According to r2SCAN+rVV10, the reaction Ru(EtCp)2 → C14H17Ru* + H* (by C-H scission; Ru(EtCp)2 = bis(ethylcyclopentadienyl)ruthenium) at a full inhibitor layer of butylamine (bound by BuNH2 → C4H10N* + ½ H2; 2.5 per nm²), less one molecule per cell, on bare Ru(0001) (1.57 nm² cell) (remark: an unconfirmed saddle; the inhibitors move aside, over an unknown barrier) has a TS bond length of the reacting C–H pair of 1.43 angstrom, a TS bond length of the reacting H–Ru pair of 1.70 angstrom and a TS bond length of the reacting C–Ru pair of 2.10 angstrom.
At the RPBE-D3//r2SCAN+rVV10 level, AlMe2Cl adsorbed on bare monoclinic HfO2(-111) (non-dissociative adsorption, θ = 0.76 nm⁻²) (remark: not checked against measurements; counts from the monomer, though the vapour can be largely dimers) shows an adsorption energy (negative if bound) of -2.32 eV.
According to transition-state theory on rev-vdW-DF2//r2SCAN+rVV10, tetrakis(tert-butoxo)hafnium adsorbed on a full inhibitor layer of bis(dimethylamino)dimethylsilane (bound by SiMe2(NMe2)2 + H* → SiC4H12N* + C2H7N; 2.1 per nm²) on a-SiO₂ with a surface OH coverage of 4.1 per nm² (1.45 nm² surface unit cell, gas-phase pressure of 10 Pa) (remark: not checked against measurements; crowded by its periodic images; one patch of a glass that a learned potential made; the slab has a lower form; with estimated vibrations) has a base-10 logarithm of the equilibrium fractional coverage of the intact adsorbate at 250 °C, without reactions of -9.6.
At the rev-vdW-DF2 level, the band of the Si-F stretch of F bonded to Si (the lower in wavenumber of 2 such; 4 modes per cell) on amorphous Si3N4 with 4.3 F and 4.3 NH per nm² (slab model with a cell area of 1.2 nm²) (remark: not checked against measurements; one small patch, and a learned potential made the glass; less sure, as it couples to atoms that were held) shows an IR intensity per cell with the field normal to the surface of 75 km/mol.
According to PBE0-D3(BJ)//ωB97X-D3(BJ), the gas-phase dissociative ionization e⁻ + MoCp2(OH) → MoCp2 + OH⁺ + 2 e⁻ (remark: not checked against measurements) has a 0 K thermochemical threshold energy of 15.97 eV.
At the r2SCAN+rVV10 level, the reaction [C6H5N]H* + WF6 → [C6H5N]WF5* + HF at a full inhibitor layer of aniline (bound by aniline → C6H6N* + ½ H2; 4.5 per nm²), less one molecule per cell, on bare TiN(100) (1.78 nm² cell) (remark: not checked against measurements) shows a reaction energy with the products still adsorbed, referenced to the separated reactants of -1.71 eV and a ΔE, separated reactants → separated products of -1.12 eV.
At the PBEsol level, polar orthorhombic (Pca21) Hf0.5Zr0.5O2 with La on 12.5% of the cation sites, Si on 6.25% of the cation sites and compensating vacancies on 3.12% of the O sites (stress-free, one quasi-random Hf13Zr13La4Si2O62 cell, single domain, axis 1 the long one and 3 along the polarization as counted from fluorite) (remark: not checked against measurements) shows an elastic constant C11 of 279 GPa, an elastic constant C22 of 287 GPa, an elastic constant C33 of 302 GPa, an elastic constant C23 of 102 GPa, an elastic constant C13 of 105 GPa and an elastic constant C12 of 113 GPa.
According to HSE06, N_O in amorphous In-Ga-Zn-O (In:Ga:Zn = 5:1:3) (O site with bond lengths of 1.91, 1.98 Å (O–Zn) and 2.16, 2.23 Å (O–In) before defect formation, ε_F at the CBM, μ = ½E(N₂) and ½E(O₂)) (remark: a learned potential made the glass; not checked against measurements, and a related check on crystals missed; one site in one model) has a defect formation energy, q = +1 of 5.44 eV and a defect formation energy, q = -1 of 3.77 eV.